{"formula": "TaHf₄VC₆", "sg": "P1, triclinic", "case": "Vac_Hf⁰ center (site 2 of 4), 36-atom supercell, referenced to the pure elements", "xc": "r2SCAN+rVV10", "energy of formation [eV]": 7.59}
{"formula": "ZnKSb", "sg": "P6̄m2, hexagonal", "xc": "hybrid DFT (HSE06)", "theoretical electronic band gap [eV]": 1.11}
{"formula": "IrMnTaTi(110)", "sg": "F4̄3m, cubic", "case": "film thickness 6.5 Å", "xc": "rMS-RPBEl", "remark": "doubtful", "net magnetic moment μ [μ_B/atom]": 0.23}
{"formula": "Zn₃HgSTe₃", "sg": "P3m1, trigonal", "case": "Hg_Zn⁰ center (next to 3 S and 1 Te), 32-atom supercell, referenced to the pure elements", "xc": "DFT (PBEsol)", "energy of formation [eV]": 0.51}
{"formula": "SrAg5", "sg": "F-43m", "case": "neutral Ag vacancy (16-fold site), 24-atom cell", "xc": "N12", "near-Fermi-level density of states (DOS, window half-width ≈ 0.4 eV) [states/eV per atom]": 0.383}
{"formula": "Ti4S6TeSe", "sg": "Cm", "xc": "rev-vdW-DF2", "average volume per atom [Å³ per atom]": 20.3}
{"formula": "Al₂GaLaO₆", "sg": "P1̄, triclinic", "xc": "DFT (PBEsol)", "K_0 [GPa]": 136}
{"formula": "Co₄Fe", "sg": "P3̄m1, trigonal", "xc": "r2SCAN+rVV10", "near-Fermi-level density of states (DOS, window half-width ≈ 0.4 eV) [states/eV per atom]": 0.742, "spin polarization near E_F [%]": -65.89, "maximum spin magnetic moment on a single atom [Bohr magnetons]": 2.829}
{"formula": "Na5CuAs2", "sg": "C2/m", "xc": "DFT (r2SCAN)", "photon energy at which the absorption coefficient reaches 10 μm⁻¹ [eV]": 1.970, "power reflection coefficient at 589 nm [%]": 34.06, "n(589 nm)": 3.622, "imaginary part of the refractive index at 589 nm": 0.781, "n(193 nm)": 0.934, "imaginary part of the refractive index at 193 nm": 1.814}
{"formula": "KRbSb₂S₄(100)", "sg": "C2, monoclinic", "case": "film thickness 11.4 Å", "xc": "HISS", "valence band maximum below the vacuum level [eV]": 5.50}
{"formula": "AlAuCa", "sg": "P4/nmm, tetragonal", "xc": "WC", "theoretical electronic band gap [eV]": 0.00}
{"formula": "monoclinic HfO₂", "case": "Rh_Hf center, sublattice concentration 1/8", "xc": "DFT (r2SCAN)", "theoretical gap between the highest occupied and lowest unoccupied levels [eV]": 0.526}
{"formula": "Au2Cu2Sn", "sg": "P4/mbm", "xc": "HSEsol", "near-Fermi-level density of states (DOS, window half-width ≈ 0.4 eV) [states/eV per atom]": 0.226}
{"formula": "ScOI", "sg": "C2/m, monoclinic", "case": "2D sheet, 1L", "xc": "HSE06+D3", "theoretical electronic band gap [eV]": 3.14}
{"formula": "Ga₄In₂BP₇", "sg": "Cm, monoclinic", "case": "V_P⁰ center (site 5 of 7), 28-atom supercell", "xc": "DFT (r2SCAN)", "theoretical max. energy gap near E_F [eV]": 0.377, "theoretical gap between the highest occupied and lowest unoccupied levels [eV]": 0.000}
{"formula": "Ir₆Ta₇", "sg": "R3̄m, rhombohedral", "case": "Zr_Ta center (15-fold site), sublattice concentration 1/28", "xc": "HISS", "near-Fermi-level density of states (DOS, window half-width ≈ 0.4 eV) [states/eV per atom]": 0.620}